First-principles data

crystal; space group; system; functional; remark; result
gas-phase dissociation GeH(OMe)2 → GeH(OMe) + OCH3; -; -; CCSD(T)//ωB97X-D3(BJ); not checked against measurements; bond cleavage energy at 0 K 2.18 eV
Ru(0001) with one hcp-bound O atom per four top-layer Ru atoms (2×2 periodicity); -; C atom (bonded to 3 H and S) of intact adsorbed MeSO3H, coverage 0.99 per nm²; RPBE ΔSCF on r²SCAN+rVV10 geometries; "its lab check passed, but had no case like this; at best metastable, as a reacted form is lower"; Fermi-referenced C 1s XPS binding energy calibrated to a single measured peak 285.40 eV
gas-phase reaction CrI → Cr + I; -; -; r²SCAN-D4//PBE0-D3(BJ); -; bond dissociation enthalpy at 298 K 248.7 kJ/mol
dissociative electron ionisation of an isolated HN₃ molecule giving neutral NNN, H⁺ and 2 outgoing electrons; -; parent molecule: hydrazoic acid; PBE0-D3(BJ)//ωB97X-D3(BJ); -; 0 K thermochemical limit for the reaction 17.33 eV
amorphous 2:1:1 indium-gallium-zinc oxide; -; O atom (neighbours Ga at 2.06 Å (which has 5 O), Zn at 2.09 Å (5 O), In at 2.11 Å (6 O), In at 2.23 Å (6 O)), defect-free, quenched sample 2, rearranged to a lower form, 1 eV broadening, energy scale calibrated to ZnO's measured peak; r²SCAN with a full core hole; "not checked against measurements; a learned potential made the glass"; "absolute height of the 1st of 3 peaks in the oxygen K-edge absorption spectrum 0.91 Mb; maximum cross-section σ_max of O K-edge absorption peak 2 of 3 0.90 Mb; photoabsorption cross-section σ at the 3rd of 3 O K-edge peaks 0.56 Mb"
Pca2_1 ZrO₂ (100) slab in vacuum (4 cation layers); -; polar axis c, in-plane lattice relaxed, with areas as cut, bare; one-shot HSE06 on r²SCAN+rVV10 orbitals and geometries; "this method missed its lab check; the k-mesh can miss a band edge"; "bulk-referenced IP of the surface with the higher vacuum energy 9.02 eV; IP (bulk VBM, lower-vacuum-level side) 8.63 eV"
gaseous GeCl2(OH)2; -; name: dichlorodihydroxygermane; CCSD(T)//ωB97X-D3(BJ); not checked against measurements; "vertical ionization energy 12.00 eV; adiabatic IP 11.26 eV; adiabatic electron affinity 1.23 eV; first VDE of the corresponding monoanion 3.38 eV"
amorphous oxide of Ga and Zn in the atomic ratio 1:2; -; "Zn atom (with a share of the trapped electrons; neighbours O at 2.00, 2.02 and 2.07 Å; nearest metal Ga at 2.38 Å; 3.23 Å from the defect) at interstitial H (charge -1; as a hydroxyl; nearest metals Ga at 2.3 Å, Zn at 2.4 Å, Ga at 2.7 Å, Ga at 2.8 Å and Zn at 2.9 Å)"; LAK ΔSCF on r²SCAN geometries; "not checked against measurements; a learned potential made the glass; metals trap two of the electrons, and in HSE06 such forms are almost never as stable as charge +1; without the cell's charged background, about 0.2 eV higher per unit of positive charge"; EB(Zn 2p) − ⟨EB(Zn 2p, defect-free film)⟩ -0.34 eV
wurtzite GaN with Ca on 12.5% of the cation sites and compensating vacancies on 4.17% of the N sites; -; stress-free, one quasi-random Ga42Ca6N46 cell; r²SCAN+rVV10; "this method missed its lab check; the gap is narrow, which makes responses unsure"; "high-frequency relative permittivity ε∞ perpendicular to c 6.13; ε∞ parallel to c 6.32"
a Si dangling bond (backed by two Si and one O) with added H near the interface of SiO2 on Si(001) (model 3); -; 0.8 Å into the Si from interface 2; HSE06; "one site in one model; a lower structure may be missing; this method missed its lab check"; passivation energy relative to H₂ molecules (negative if exothermic) with the Fermi level at Si midgap -1.07 eV
gaseous Ni(OMe)2; -; name: dimethoxonickel; ωB97X-D3(BJ); -; E_ZPE 2.256 eV
InGaZnO₄ with an amorphous structure; -; "Ga atom (bonded to 5 O; to 4 O without the defect; 2.96 Å from the defect) at interstitial H (charge +1; as a hydroxyl; nearest metals Zn at 2.5 Å, In at 2.6 Å, Ga at 3.0 Å, In at 3.0 Å and In at 3.2 Å)"; LAK on r²SCAN geometries; "such values missed their lab check; a learned potential made the glass; includes a lasting rearrangement of the glass"; C_Q(⁷¹Ga) 29.8 MHz
gaseous BF3(NCMe); -; name: (acetonitrile)trifluoroboron; r²SCAN-D4//ωB97X-D3(BJ); not checked against measurements; "adiabatic ionisation energy (cation relaxes to weakly associated fragments) 11.64 eV; adiabatic electron affinity 0.85 eV; first VDE of the corresponding monoanion 2.56 eV"
wurtzite AlN co-doped with Be (12.5% of cation sites) and Zr (12.5% of cation sites); -; stress-free, one quasi-random Al36Be6Zr6N48 cell; PBEsol; linear only in small fields; "κ⊥ (static, perpendicular to c, fixed strain) 10.26; εzz (static, z ∥ c) at constant strain 16.26"
polar o-Hf₀.₅Zr₀.₅O₂ with 6.25% of the cations replaced by Ce; -; clamped to the polar phase's (001) plane at 0% biaxial strain, in its own lowest orientation, one quasi-random Hf15Zr15Ce2O64 cell; r²SCAN+rVV10; -; "effective CN of Ce 6.7; mean bond distance of Ce to its bonded neighbours 2.264 angstrom; effective CN of Hf 6.8; mean bond distance of Hf to its bonded neighbours 2.135 angstrom; effective CN of Zr 6.7; mean bond distance of Zr to its bonded neighbours 2.147 angstrom"
zircon-type HfSiO₄; -; P at the Si position (P_Si), net spin 1 μB at charge 0 and 0 μB at charge -1; DD-r²SCAN; "one charge is never the lowest (negative U); it has rearranged away from the named sites; such values missed their lab check"; "reorganization energy in charge state 0, from the optimized geometry of charge state -1 3.18 eV; reorganization energy in charge state -1, from the optimized geometry of charge state 0 2.51 eV"
P21/c ZrO₂ with 6.25% of the cations replaced by Dy, charge-balanced by O vacancies at 1.56% site concentration; -; stress-free, one quasi-random Zr30Dy2O63 cell; r²SCAN+rVV10; -; "average Bader charge of Dy 2.20 e; average Bader charge of Zr 2.68 e; average Bader charge of O -1.34 e"
H-transfer step from adsorbed CH₂C to the Rh(111) surface, CH₂C* → CHC* + H*; -; -; harmonic transition-state theory on RPBE//rev-vdW-DF2; -; "log10 of the rate constant of the forward reaction in s⁻¹ at 200 °C 0.8; log10 of the rate constant of the forward reaction in s⁻¹ at 300 °C 3.0; log10 of the rate constant of the forward reaction in s⁻¹ at 400 °C 4.6; log10 of the backward rate constant in site⁻¹ s⁻¹ at 300 °C and unit coverages 5.9"
O vacancy holding one H in amorphous In-Zn oxide (In:Zn = 1:5); -; Fermi level at the conduction band minimum, against ½O2 and ½H2; r2SCAN; "a learned potential made the glass; not checked against measurements"; σ of the defect formation energy E^f over all sampled sites for q = +1 0.32 eV
amorphous In-Ga oxide (In:Ga = 1:2); -; O atom (bonded to 1 In and 2 Ga at 1.86 to 2.16 Å), defect-free, quenched sample 1; r²SCAN with semicore states; "such values missed their lab check; a learned potential made the glass"; ¹⁷O NMR quadrupolar coupling parameter C_Q 5.33 MHz
gaseous MoCp(allyl)(CO)2; -; name: (allyl)dicarbonyl(cyclopentadienyl)molybdenum; ωB97M-V//ωB97X-D3(BJ); -; "Mo 4d character of the excess-electron orbital in the rearranged anion 59 %; C 2p character of the excess-electron orbital in the rearranged anion 20 %; O 2p character of the excess-electron orbital in the rearranged anion 16 %; root-mean-square (RMS) radius of the attached electron's orbital in the structurally rearranged anion 1.8 angstrom"
gas-phase dissociation GaCl(NEtMe)⁻ → GaCl + NEtMe⁻; -; -; ωB97M-V//ωB97X-D3(BJ); not checked against measurements; reaction energy for dissociation at 0 K 2.55 eV
YB2C2; P4/mbm; r2SCAN structure; LAK + Boltzmann transport with a constant relaxation time; the same calculation in r2SCAN missed its lab check on Hall coefficients for a constant mean free path; "weak-field ordinary Hall coefficient at 295 K with the magnetic field along the a axis -2.34 ×10⁻¹⁰ m³/C; normal Hall coefficient at 295 K in a weak magnetic field parallel to c (negative for n-type conduction) -2.87 ×10⁻¹⁰ m³/C; ordinary ⟨RH⟩ (295 K, B → 0, orientation average) -2.52 ×10⁻¹⁰ m³/C"
gas-phase ion-pair formation e⁻ + V(NEtMe)3 → V(NEtMe)2⁻ + NEtMe⁺ (rearranged) + e⁻; -; -; PBE0-D3(BJ)//ωB97X-D3(BJ); not checked against measurements; 0 K thermochemical limit for the reaction 7.90 eV
first transition state in the aqueous cleavage of the Si-Si bond of Si(SiH3)F2-SiH3 (a cluster model of silicon) by OH⁻; -; "3 further explicit waters, etchant at 1 mol/L, associative path; at this point: Si-O forms and 2 H transfers"; B3LYP-D4/C-PCM; -; "Si–Si(leaving group) distance 2.348 angstrom; magnitude of the unstable-mode frequency 754 cm⁻¹; d(Si–O) of the forming bond 2.561 angstrom; entering group–reaction centre–leaving group angle 76 °"
solid Al(C7H13N2)(Me)2 (C7H13N2 has SMILES CN=C(C)C=C(C)[N-]C); -; molecular crystal, space group Pmmn, 2 formula units per primitive cell; r²SCAN+rVV10//rev-vdW-DF2; the same calculation in rev-vdW-DF2 missed its lab check on differences between like compounds; "ΔE_sub (static, no vibrations) 108.1 kJ/mol; enthalpy of sublimation at 298 K 103.0 kJ/mol"
wurtzite AlN:Si with 6.25% cation-site substitution and 2.08% of cation sites vacant for charge compensation; -; (0001) film at -3% biaxial strain, one quasi-random Al44Si3N48 cell, single domain; PBEsol; not checked against measurements; "stress-form piezoelectric constant (e33) 1.09 C/m2; stress-form piezoelectric constant (e31) -0.78 C/m2; stress-form piezoelectric constant (e15) -0.57 C/m2; e31,f -1.06 C/m2"
the Si adatom on Si-terminated ThSi2-type LaSi2(101); -; ideal cut; RPBE + transition-state theory with r²SCAN vibrations; "the same calculation in r2SCAN missed its lab check on pure metals' adatoms; its lowest form is Si vacancy plus 2 × Si adatom; a lower path may exist; another, rearranged cut of this plane is lower; this ideal face wouldn't be stable in equilibrium"; base-10 logarithm of the defect diffusion coefficient (cm²/s) parallel to [010] at 300 °C -7.9
a shorted capacitor of wurtzite Al0.67Sc0.33N (0001) between Pt(111) electrodes; -; 8 cation planes thick, ordered alloy with zigzag chains of the rarer cation, fcc Pt strained to fit the film, abrupt single-domain model, with 1/3 N removed for each outermost cation at its top interface, polarized toward the top interface; TASK on r²SCAN+rVV10 geometries; not checked against measurements; top-interface CBO shift from the stoichiometric-interface value -2.12 eV
porous low-k organosilicate glass (SiCOH) with two methyl groups per three Si atoms (simulated as Si₂₇C₁₈O₄₅H₅₄); -; reaction Si-O + NH3 → Si-NH2 + H-O of one molecule with one Si-O bond, at one 1.63 Å bond picked for a low product, with the attacked Si bonded to 3 O and 1 C, and the leaving O to 2 Si at an angle of 138° to the bond; r²SCAN+rVV10; "this method missed its lab check on reaction energies; the glass is a bond-switching model"; "reaction free energy (25 °C, 1 bar of each gas) 0.68 eV; reaction free energy (400 °C, 1 bar of each gas) 1.27 eV; reaction free energy (900 °C, 1 bar of each gas) 2.00 eV"
substitutional Mo on one Si site 4.5 Å below the Si-terminated CoSi₂(111) surface; -; -; BEEF-vdW on rescaled rev-vdW-DF2 geometries; "the same calculation in rev-vdW-DF2 missed its lab check on pure metals; the thin clean slab is slightly more stable with its upper planes slid"; "reaction energy ΔE for host + Mo(s) → Mo-substituted host + Si(s) 0.59 eV; energy of the impurity at this site relative to the same kind of site 6.1 Å deep (negative means more stable here) 0.02 eV"
clean TiN(100); -; full inhibitor layer of isopropanol (bound by iPrOH → C3H7O* + ½ H2), 1.78 nm² cell, 5.0 molecules per nm²; r²SCAN+rVV10; its electronic state is in doubt; "widest opening diameter with the most weakly bound molecule removed 2.5 angstrom; surface coverage θ from the molecules' van der Waals radii 0.98; diameter of the largest pinhole in the layer 0.6 angstrom; average height of each molecule's highest atom above the surface 5.1 angstrom"